Calculations on a single Ni adatom on bare CoSi2(111), ending in a Si-Co-Si trilayer with r2SCAN+rVV10 (remark: this method missed its lab check on metal adatoms) yield an adatom adsorption energy, E$_{ads}$ = E(slab+atom) − E(slab) − E(atom) of -5.747 eV.
With DFT (r2SCAN), we obtain for Rh in Fm-3m (under a constant hydrostatic pressure of 4 GPa, in tension along [111], other stresses relaxed, stress and strain counted from the hydrostatic state) (remark: run without spin, though a magnetic state lies lower at the highest stress; past the first instability in r2SCAN) a σ$_{true}$ at 10% tensile strain of 34.4 GPa, a σ$_{true}$ at 12.5% tensile strain of 38.3 GPa, a σ$_{true}$ at 15% tensile strain of 40.8 GPa, a σ$_{true}$ at 17.5% tensile strain of 42.4 GPa, a σ$_{true}$ at 20% tensile strain of 43.1 GPa and a σ$_{true}$ at 22.5% tensile strain of 43.2 GPa.
Calculations on a surface O atom (bonded to Al, and to N of the adsorbate; 0.5 Å below the adsorbate-free surface's top heavy atom) beside reacted atomic N (turned into NH (with H from the slab, on O)) on amorphous Al$_{2}$O$_{3}$ with a surface OH density of 7.2 nm⁻² (coverage 0.90 per nm²) with PBEsol ΔSCF on r2SCAN+rVV10 geometries (remark: its lab check passed, but had no case like this; one small patch, and a learned potential made the glass; the surface is metastable, as it has a lower form; other products may be lower) yield an O 1s BE (vs. E$_{vac}$ of the adsorbate-free surface, one-point calibration to experiment) of 537.88 eV and an E$_{B}$(O 1s) − E$_{B}$(substrate O 1s) of 1.84 eV.
With DFT (r2SCAN), we obtain for interstitial N diffusion in TiSi$_{2}$ in Cmcm, No. 63 (at the highest saddle for diffusion within the (010) plane, N next to 3 Si and 1 Ti) (remark: rough, from a coarse k-mesh) a V$_{rel}$ of 10.3 Å³.
With rev-vdW-DF2, we obtain for SiF$_{2}$* → SiF* + F* on Ir(100) (remark: this method missed its lab check) an intrinsic activation energy of the surface step, from the adsorbed reactant of 0.91 eV and an E$_{TS}$ relative to the gas-phase reactant of -2.46 eV.
Calculations on interstitial O diffusion in ZrSi$_{2}$ in Cmcm, No. 63 (in the fastest direction, along [100]) with r2SCAN+rVV10 + harmonic transition-state theory on rescaled r2SCAN geometries and vibrations (remark: not checked against measurements; an unconverged hop may be higher; most of the impurity would be trapped at vacancies, so a measured diffusivity would be lower) yield a log10 of the diffusion coefficient in m²/s at 100 °C of -16.7, a log10 of the diffusion coefficient in m²/s at 400 °C of -12.1, a log10 of the diffusion coefficient in m²/s at 800 °C of -9.9, an effective activation energy of diffusivity, −k$_{B}$ d(ln D)/d(1/T), at 400 °C of 0.77 eV and a log10 D$_{0}$ (D$_{0}$ in m²/s, T = 400 °C) of -6.3.
With RPBE//r2SCAN+rVV10, we obtain for the etch reaction Ni(s) + PF3(g) → Ni(PF3)(g) of bulk Ni in Fm-3m (remark: only r2SCAN+rVV10 has a lab check's verdict) a net reaction energy per atom removed of 2.36 eV.
Calculations on Ti on Ga's site with added H near the interface of amorphous Al2O3 on β-Ga2O3(-201) (2.3 Å into the β-Ga2O3 from interface 1) with hybrid DFT (HSE06) (remark: one site in one model; one charge is only metastable; its depth differs with its charge; not checked against measurements) yield a (+1/0) trap energy level above the β-Ga$_{2}$O$_{3}$ valence band (E$_{T}$ − E$_{V}$) of 4.82 eV and a (+1/-1) trap energy level above the β-Ga$_{2}$O$_{3}$ valence band (E$_{T}$ − E$_{V}$) of 4.43 eV.
With DFT (r2SCAN), we obtain for an O atom (bonded to 4 In; 3.13 Å from the defect) at an O vacancy holding one H (charge -1; as H on metal; the missing O was bonded to 1 In, 1 Ga and 1 Zn; nearest metals Zn at 1.5 Å, Ga at 1.8 Å, In at 2.0 Å, Ga at 2.7 Å and Zn at 3.5 Å) in amorphous multicomponent oxide with In, Ga and Zn cations in a mole ratio of 2:1:1 (remark: not checked against measurements; a learned potential made the glass; the structure isn't a minimum in HSE06; it may ionize in a larger cell; metals trap two of the electrons, and in HSE06 such forms are almost never as stable as charge +1; without the cell's charged background, about 0.2 eV higher per unit of positive charge; with the core hole its sign may differ) an initial-state contribution to the O 1s binding energy shift from the average over O atoms in the defect-free film of -0.50 eV and an initial-state chemical shift of the O 1s XPS binding energy from the same atom's defect-free value of -0.10 eV.
Calculations on interstitial B (B$_\text{i}$) in Ni$_{2}$Al$_{3}$ in P$\bar{3}$m1, No. 164 (another low site, B next to 3 Ni and 4 Al, host Al displaced off the lattice sites, 1.22 Å from the nearest ideal Al site) with DFT (r2SCAN) (remark: not checked against measurements; the lowest interstitial has a host atom off its site, which may take a high barrier to reach) yield a ΔE without ZPE vs. the lowest-energy r2SCAN site (B next to 8 Al and 3 Ni, host Ni off-lattice) of 0.14 eV.
With HSE06 ΔSCF on r2SCAN+rVV10 geometries, we obtain for a surface Si atom (bonded to 3 Si, and to Ru of the adsorbate; 3.2 Å below the adsorbate-free surface's top heavy atom) beside reacted RuO4 (split into ORu (on Si) and 3 × O (on Si)) on Si(100)-(2×1), with one NH2 and one H on each dimer, and every NH2 on the same side of the row (coverage 0.85 per nm²) (remark: its lab check passed, but had no case like this; other products may be lower) a Si 2p3/2 BE (vs. E$_{vac}$ of the adsorbate-free surface, one-point calibration to experiment) of 102.92 eV and an E$_{B}$(Si 2p3/2) − E$_{B}$(substrate Si 2p3/2) of -0.44 eV.
Calculations on Cl trapped at a vacancy of Si in MoSi2 in I4/mmm with r2SCAN+rVV10 on rescaled r2SCAN geometries (remark: not checked against measurements) yield a base-10 logarithm of the number of vacancies per host atom needed to bind half of the chlorine atoms at 100 °C of -95.8, a base-10 logarithm of the number of vacancies per host atom needed to bind half of the chlorine atoms at 400 °C of -53.0 and a base-10 logarithm of the number of vacancies per host atom needed to bind half of the chlorine atoms at 800 °C of -33.1.